Computed values

| compound | symmetry | system | theory | remark | average Fermi velocity [×10⁵ m/s] |
|---|---|---|---|---|---|
| hexagonal LuRhSn | P-62m | r2SCAN structure | HSE06 | - | 5.83 |
| Au2PbP2 | Cmcm | r2SCAN structure, axes a < c < b | r²SCAN + SOC | - | 7.35 |
| hexagonal ScRuP | P-62m | r2SCAN structure | r2SCAN | - | 5.89 |
| hexagonal Laves phase MgIr2 | - | r2SCAN structure | r²SCAN + SOC | - | 3.83 |
| orthorhombic Li2Tl | Cmcm | r2SCAN structure, axes a < c < b | r²SCAN + SOC | - | 8.91 |
| YCoGe2 | Cmcm | r2SCAN structure, axes c < a < b | r²SCAN + SOC | - | 5.92 |
| hexagonal Li2Pt | P6/mmm | r2SCAN structure | r2SCAN | the lattice has imaginary phonons at 295 K in one or more functionals | 9.66 |
| tetragonal CaBe2Ge2 | P4/nmm | r2SCAN structure | HSE06 | - | 13.4 |
| Ca2MgPt2 | Immm | r2SCAN structure, axes a < b < c | r2SCAN | - | 7.54 |
| La3Ta2N6 | I4/mmm | r2SCAN structure | PBEsol | - | 5.46 |
| monoclinic Mg3Co2Ga7 | C2/c | r2SCAN structure, axes a < c < b | r2SCAN | - | 4.40 |
| Pd3Pb | Pm-3m | r2SCAN structure | PBEsol | - | 2.94 |
| LaIr2As2 | P4/nmm | r2SCAN structure | r²SCAN + SOC | - | 3.80 |
| hexagonal BaTl2 | P63/mmc | r2SCAN structure | r²SCAN + SOC | - | 4.80 |
| tetragonal V2H | I41/amd | r2SCAN structure | HSE06 | - | 4.96 |
| CsCl-type RhIn | Pm-3m | r2SCAN structure | HSE06 | the lattice has imaginary phonons at 295 K in one or more functionals | 8.96 |
| LuRu | Pm-3m | r2SCAN structure | HSE06 | - | 9.72 |
| Nb5GaSn2 | I4/mcm | r2SCAN structure | LAK | - | 3.77 |
| hexagonal LaAuCd | P-62m | r2SCAN structure | r²SCAN + SOC | - | 4.07 |
| orthorhombic CaPdIn2 | Cmcm | r2SCAN structure, axes a < c < b | HSE06 | - | 8.41 |
| rhombohedral HgTaS2 | R-3m | r2SCAN structure | HSE06 | without dispersion, so weakly bound layers or chains may lie too far apart; the lattice has imaginary phonons at 295 K in one or more functionals | 7.03 |
| monoclinic NbPt3 | P21/m | r2SCAN structure, axes a < b < c | PBEsol | - | 3.47 |
| tetragonal BaMg4Si3 | P4/mmm | r2SCAN structure | r2SCAN | - | 4.00 |
| tetragonal Hf3Ge2 | P4/mbm | r2SCAN structure | PBEsol | - | 3.54 |
| filled skutterudite BaRu4Sb12 | - | r2SCAN structure | PBEsol | - | 3.03 |
| B33 HfPt | Cmcm | r2SCAN structure, axes a < c < b | PBEsol | the lattice has imaginary phonons at 295 K in one or more functionals | 5.47 |
| alpha-MoSi2 | I4/mmm | r2SCAN structure | r2SCAN | - | 6.43 |
| orthorhombic Ca2Pd2Cd | Immm | r2SCAN structure, axes a < b < c | PBEsol | - | 7.39 |
| tetragonal YAu2Si2 | I4/mmm | r2SCAN structure | r²SCAN + SOC | - | 8.53 |
| Heusler MgNi2In | Fm-3m | r2SCAN structure | HSE06 | - | 9.24 |
| cubic LiNi2Si | Fm-3m | r2SCAN structure | PBEsol | - | 6.16 |
| tetragonal BaAg2Ge2 | I4/mmm | r2SCAN structure | HSE06 | - | 9.25 |